DFT results

We ran ωB97M-V//ωB97X-D3(BJ) on the gas-phase silylation SiH2I2 + SiHCl3 → SiHI2SiCl3 + H2 and found that its Eckart tunnelling correction κ for the highest-energy TS at 100 °C is 3.2, its Eckart tunnelling correction κ for the highest-energy TS at 200 °C is 1.9, its Eckart tunnelling correction κ for the highest-energy TS at 300 °C is 1.5 and its Eckart tunnelling correction κ for the highest-energy TS at 400 °C is 1.4.
When an antiparallel CdCl₂-on-SnSe₂ bilayer along the AbC AcB → AbC BaC sliding path (stacking order: bottom → top, anions: uppercase, in-plane lattices: strained to match) is calculated with optB86b-vdW (remark: not checked against measurements), the lattice constant is 3.827 Å, the shift in the vacuum electrostatic potential step, Δ(V_above − V_below) is -7.7 mV and the switchable 2D polarisation (half the magnitude of the change in vertical dipole per unit area) is 0.034 pC/m.
We ran r2SCAN+rVV10//rev-vdW-DF2 on the reaction 4 Al(C2H5)3(g) + TiCl4(g) → Ti(s) + 4 Al(C2H5)2Cl(g) + 4 C2H4(g) + 2 H2(g) (remark: this method missed its lab check, putting depositions too far uphill) and found that its Gibbs reaction energy at 200 °C, all gases at 1 bar each is 0.34 eV, its Gibbs reaction energy at 300 °C, all gases at 1 bar each is -0.32 eV and its Gibbs reaction energy at 400 °C, all gases at 1 bar each is -0.98 eV.
When an O atom (bonded to 1 Ga and 2 Zn; 1.89 Å from the defect) at interstitial H (charge +1; as a hydroxyl; nearest metals Ga at 2.5 Å, Zn at 2.5 Å, Zn at 2.8 Å, Ga at 3.0 Å and Zn at 3.3 Å) in amorphous ternary oxide containing gallium and zinc in a mole ratio of 1 to 2 is calculated with DFT (r2SCAN) (remark: not checked against measurements; a learned potential made the glass; includes a lasting rearrangement of the glass; without the cell's charged background, about 0.2 eV higher per unit of positive charge; with the core hole its sign may differ), the initial-state O 1s core-level binding energy shift relative to the O average in the defect-free film is 0.03 eV and the initial-state contribution to the O 1s binding energy shift, referenced to the same atom with no defect present is 0.43 eV.
When vacancy-mediated platinum diffusion in orthorhombic rhodium silicide (RhSi) (Pnma, #62) (substitutional on the Si site, paired with a Si vacancy, b < a < c setting) is calculated with RPBE on r2SCAN geometries (remark: not checked against measurements; an upper bound; activation energies built on it missed their lab check), the diffusion barrier along [010] is 0.63 eV, the upper bound on the migration barrier for three-dimensional diffusion is 1.82 eV and the highest transition-state energy among the impurity hops, referenced to the ground-state impurity–vacancy complex is 0.03 eV.
When the surface reaction HfH(NH)F_ads → HfHF_ads + NH_ads at the Hf/N-terminated (100) surface of HfN is calculated with rev-vdW-DF2 (remark: this method missed its lab check), the activation barrier relative to the adsorbed reactant is 2.40 eV.
When the band of the O-H stretch of weakly hydrogen-bonded OH bonded to Si (2 modes per cell) at the reacting site before the step O-H* + O-HfBr3* → (O)2HfBr2* + HBr (earlier: HfBr4 binds at O-H and loses Br as HBr) on a-SiO₂ (4.1 OH/nm²) (1.5 nm² per periodic cell) is calculated with DFT-PBEsol (remark: one small patch, and a learned potential made the glass), the mean length of the bonds involved in the stretch is 0.982 Å.
We ran hybrid DFT (HSE06) on the complex formed by carbon substituting for nitrogen and a nitrogen vacancy (C_N–V_N) in beta-silicon nitride (N sites with 3 Si ligands, mean bond length 1.73 Å, and 3 Si ligands, mean bond length 1.74 Å, net spin moment 1 μB when the charge is -1 and 0 μB when it is -2, metastable geometry at charge -2) (remark: the pair isn't bound at some charges; such values missed their lab check) and found that its emission linewidth at 0 K for electron capture by the -1 charge state is 0.53 eV and its PL FWHM (0 K, hole capture, initial charge -2) is 0.56 eV.